First-principles data

Compound  Symmetry  Case  Functional  Remark  Result  measured
CrF5Rb2  P4/mmm  +4.5% biaxial strain parallel to (001), zero out-of-plane strain  HSE03  -  theoretical E_gap 4.85 eV  -
InNi2Sn  P4/mmm  -  hybrid DFT (HSE06)  -  volume per atom 15.2 Å3/atom  -
rhombohedral indium monoselenide  -  at 4.5 GPa  mTASK  -  theoretical lowest direct band-gap energy E_dir 1.668 eV  InSe (rhombohedral, R3m) at ambient pressure: smallest direct gap 1.35 eV
BrCl5MnTl2  I4mm  -  r2SCAN+rVV10  -  volume per atom 25.4 Å3/atom  -
Ag5Ti3  Amm2  -  DFT (LDA)  -  N(E) within ~0.4 eV of E_F 1.099 states/eV per atom; spin polarization near the Fermi level 6.68 %; largest atomic spin magnetic moment 0.898 μ_B  -
AlF6KRb2  P-3m1  -  DFT (r2SCAN)  -  theoretical E_gap 6.41 eV  -
Cd4S2SeTe  R3m  -  BEEF-vdW  -  volume per atom 30.1 Å3/atom  -
As3Ga6PSb2  P-4m2  -  DFT-PBEsol  -  formation enthalpy -0.23 eV/atom  -
Al3CuPt2  P-3m1  -  DFT (LDA)  -  N(E) within ~0.2 eV of E_F 0.209 states/eV per atom  -
AuNiP2Sr2  P-6m2  -  hybrid DFT (HSE06)  -  elastic modulus C33 108.1 GPa; elastic modulus C44 35.74 GPa; Voigt-Reuss-Hill Poisson ratio ν_VRH 0.326; longitudinal sound velocity v_l (polycrystalline) 4.264 km s⁻¹; v_t (polycrystal) 2.165 km s⁻¹; Debye temperature Θ_D from the average sound velocity 259.3 K  -
BBrMg2N2  C2/c  at 8 GPa  hybrid DFT (HSE06)  -  theoretical E_gap 4.87 eV  -
Ba3Ga2O6  I4/mmm  -  hybrid DFT (HSE06)  without LO-TO splitting  top zone-centre optical mode 611 cm-1  -
fergusonite LuNbO4  C2/c  -  hybrid DFT (HSE06)  -  theoretical lowest direct band-gap energy E_dir 5.326 eV  -
digallium pentatelluride  I4/m  +1.2% isotropic strain within the (001) plane  DFT (r2SCAN)  -  volume per atom 33.4 Å3/atom  -
LuHBr2  P63/mmc  -  r2SCAN+rVV10  -  volume per atom 20.9 Å3/atom  -
BaO6Pb2Sr  Imm2  -  DFT (r2SCAN)  without LO-TO splitting  top zone-centre optical mode 617 cm-1  -
AsGaInN  Pmn21  -1% isotropic strain within the (001) plane  PET-OMat-S (machine-learned potential)  -  strain energy per atom 1.444 meV atom⁻¹; direction-averaged in-plane stress σ_ip (positive for tension) -1.196 GPa  -
CNb2Zn  P63/mmc  +2% biaxial strain parallel to (10-10), zero out-of-plane strain  hybrid DFT (HSE06)  without LO-TO splitting  top zone-centre optical mode 666 cm-1  -
AlGaIr2  P4/mmm  -  DFT (LDA)  -  theoretical E_gap 0.00 eV  -
TlGaSSe  P63mc  +1.2% biaxial strain in the (0001) plane  PET-MAD-S 1.6+D3(BJ) (machine-learned potential)  -  strain energy per atom 1.995 meV atom⁻¹; direction-averaged in-plane stress σ_ip (positive for tension) 0.997 GPa  -
BaPdSiSr  R3m  -  DFT-PBEsol  without LO-TO splitting  top zone-centre optical mode 274 cm-1  -
AgBaBiSr  F-43m  at 2 GPa  PBEsol+D3  -  theoretical E_gap 0.00 eV  -
Ca3O8V2Zn  R-3m  -  DFT-PBEsol  doubtful: the cell and its end members may not have kept one structure  ΔE_mix vs. Fd-3m Ca2VO4 and Fd-3m Zn2VO4 9.281 meV atom⁻¹  -
Ag3AuSe2  R-3c  fixed Na3AuSe2 cell  DFT-PBEsol  -  lowest optical phonon frequency at Γ (imaginary shown as negative) -32.95 cm-1  -